Simulation summary

1. beta-Si3N4 in P63/m, vacancy of Si, charge 0, spin 1, about Cs symmetry: r²SCAN on HSE06 geometries total nitrogen spin population 1.99 electrons, total silicon spin population 0.01 electrons